Manganese substituting for titanium (Mn_Ti) in TiZrPb2O6 [R3m] was studied in r²SCAN, where its distance from the Mn atom to its nearest neighbour, O (charge +3) equals 1.72 Å, its displacement of the Mn atom from the lattice site (charge +3) equals 0.05 Å, its distance from the Mn atom to its nearest neighbour, O (charge 0) equals 1.89 Å, its displacement of the Mn atom from the lattice site (charge 0) equals 0.09 Å, its distance from the Mn atom to its nearest neighbour, O (charge -1) equals 1.92 Å and its displacement of the Mn atom from the lattice site (charge -1) equals 0.07 Å.
Interstitial manganese (Mn_i) in zircon-type ZrSiO4 was studied in DD-RSH-CAM, where its distance from the Mn atom to its nearest neighbour, O (charge +4) equals 1.84 Å, its distance from the Mn atom to its nearest neighbour, O (charge +3) equals 1.83 Å, its distance from the Mn atom to its nearest neighbour, O (charge +2) equals 1.96 Å, its distance from the Mn atom to its nearest neighbour, O (charge +1) equals 2.00 Å, its distance from the Mn atom to its nearest neighbour, O (charge 0) equals 2.01 Å and its distance from the Mn atom to its nearest neighbour, O (charge -1) equals 2.03 Å.